Computed values

At the r2SCAN+rVV10 level, an InSb (110) (F-43m)/CuInS2 (110) (I-42d) stack shows a separation work of 0.549 J/m², a shortest film–substrate distance of 2.58 Å and an interfacial dipole of -0.339 eV.

At the r2SCAN+rVV10 level, a Cr3C2 (100) (Pnma)/Al5C3N (0001) (P6_3/mmc) stack (remark: this method failed a lab check: work of separation) shows a separation work of 2.24 J/m².

According to r2SCAN+rVV10, Fm-3m Ag(111) on Pm-3n V3Sn(110), fit 3 has a separation work of 2.95 J/m², a shortest film–substrate distance of 2.60 Å and a Φ(film) − Φ(substrate) of 0.773 eV.

At the r2SCAN+rVV10 level, a ZrGeO4 (001) (I4_1/a)/AlInN2 (010) (Pmc2_1) [wurtzite (10-10)] stack shows a separation work of 1.90 J/m², a shortest film–substrate distance of 1.86 Å and an interfacial dipole of 0.317 eV.